First-principles data

CaLa2Y2 in R-3m was studied in r²SCAN, where its mean net atomic charge of Ca from Bader analysis equals 0.76 e, its mean net atomic charge of La from Bader analysis equals -0.49 e and its mean net atomic charge of Y from Bader analysis equals 0.13 e. hexagonal TmCuSi in P63/mmc was studied in r²SCAN, where its mean net atomic charge of Tm from Bader analysis equals 1.66 e, its mean net atomic charge of Cu from Bader analysis equals -0.63 e and its mean net atomic charge of Si from Bader analysis equals -1.03 e. orthorhombic Cs2PbGeO4 in Pmmn was studied in r²SCAN, where its mean net atomic charge of Cs from Bader analysis equals 0.83 e, its mean net atomic charge of Pb from Bader analysis equals 1.32 e, its mean net atomic charge of Ge from Bader analysis equals 2.38 e and its mean net atomic charge of O from Bader analysis equals -1.34 e. monoclinic C8H18N8O4S2 in P21/c was studied in r2SCAN+rVV10, where its mean net atomic charge of C from Bader analysis equals 1.09 e, its mean net atomic charge of H from Bader analysis equals 0.40 e, its mean net atomic charge of O from Bader analysis equals -1.29 e, its mean net atomic charge of N from Bader analysis equals -1.34 e and its mean net atomic charge of S from Bader analysis equals -0.04 e. Within r2SCAN+rVV10, orthorhombic C2H7IN6 in Pna21 is found to have a mean net atomic charge of C from Bader analysis of 1.02 e, a mean net atomic charge of H from Bader analysis of 0.31 e, a mean net atomic charge of N from Bader analysis of -0.58 e and a mean net atomic charge of I from Bader analysis of -0.70 e. triclinic Cs(Cl2)(NO3)2 in P-1 was studied in r²SCAN, where its mean net atomic charge of Cs from Bader analysis equals 0.94 e, its mean net atomic charge of N from Bader analysis equals 0.92 e, its mean net atomic charge of Cl from Bader analysis equals 0.02 e and its mean net atomic charge of O from Bader analysis equals -0.47 e. Within r²SCAN, monoclinic Ti3Ni4As4 in Pm is found to have a mean net atomic charge of Ti from Bader analysis of 1.44 e, a mean net atomic charge of Ni from Bader analysis of -0.18 e and a mean net atomic charge of As from Bader analysis of -0.90 e. tetragonal TaNb4C4 in I4/m was studied in r²SCAN, where its mean net atomic charge of Ta from Bader analysis equals 1.20 e, its mean net atomic charge of Nb from Bader analysis equals 1.60 e and its mean net atomic charge of C from Bader analysis equals -1.90 e.